## Bi6 Mo2 O15 (space group P1)
HSE06 results
theoretical Eg^dir: 3.56 eV

## Cu2 O4 Po1 (space group I4_1/a), (110)-oriented surface
r2SCAN+U+rVV10 results
surface energy: 1.4 J m⁻²

## B2 TiRu (space group Pm-3m), (110)-oriented surface, slab: large
RPBE results
Ead of H using RPBE: -0.82 eV

## Pd1 S4 Zr2 (space group C2/m)
HSE06 with spin-orbit coupling results
difference between the direct and fundamental band gaps (HSE06+SOC): 0.00 eV
HSE06 band gap reduction due to spin-orbit coupling: 0.01 eV

## Na2O2 (space group Cmce)
PBEsol results
heat of formation: -1.1 eV atom⁻¹
experimental value: Na2O2 (hexagonal, P-62m): formation enthalpy -510 kJ/mol (298 K)

## Ca10 O25 V6 (space group P-6), (11-22)-oriented surface
r²SCAN results
surface energy: 0.8 J m⁻²

## ordered Na0.875Li0.125 (space group P4/mmm), (100)-oriented surface
r²SCAN results
surface energy: 0.2 J m⁻²

## magnesium nitride (Mg3N2) (space group Ia-3)
r²SCAN results
shallow-donor binding energy in the hydrogenic effective-mass approximation: 34.4 meV
effective Bohr radius of a hydrogenic donor: 21.5 angstrom
total (electronic + ionic) dielectric constant ε0 for screening of a point charge: 9.7